DD-PBE0 run on WO3 in R-3c finished: median of the energy distribution of optical transitions = 4.801 eV
r²SCAN run on Bi4YIn3O12 in P1, triclinic finished: median of the energy distribution of optical transitions = 6.602 eV, alloy formation enthalpy from the Pna21 parent compounds BiInO3 and BiYO3 = 3.414 meV per atom
r²SCAN-L run on FeRuAl6 in Pmn21, orthorhombic finished: median of the energy distribution of optical transitions = 2.753 eV
r²SCAN+D3(BJ) run on Bi2OS2 in P4/nmm, tetragonal finished: median of the energy distribution of optical transitions = 3.351 eV
r²SCANh run on MgAs2P2 in P21/c, monoclinic finished: median of the energy distribution of optical transitions = 4.924 eV
r²SCAN run on InTaO4 in I41md, tetragonal finished: median of the energy distribution of optical transitions = 7.549 eV
HSE06+BSE run on rock-salt MgSe in Fm-3m finished: median of the energy distribution of optical transitions = 5.384 eV
GGA-PBEsol run on CsSr2BiO5 in Immm, orthorhombic finished: median of the energy distribution of optical transitions = 7.189 eV
GGA-PBEsol run on YCuMoWO8 in P1 finished: median of the energy distribution of optical transitions = 5.077 eV, alloy formation enthalpy from the P-1 parent compounds YCuW2O8 and YCuMo2O8 = -2.425 meV per atom
GGA-PBEsol run on Ca6PtO8 in Fm-3m, cubic, neutral Li interstitial (Li_i), 30-atom cell finished: median of the energy distribution of optical transitions = 6.602 eV
r²SCAN+D4 run on LiAg2PSe4 in I-42m, tetragonal finished: median of the energy distribution of optical transitions = 4.693 eV, alloy formation enthalpy from the I-42m parent compounds Li3PSe4 and Ag3PSe4 = 7.425 meV per atom
GW (G₀W₀@r²SCAN) run on Li5CuO4 in C2/m, monoclinic finished: median of the energy distribution of optical transitions = 7.041 eV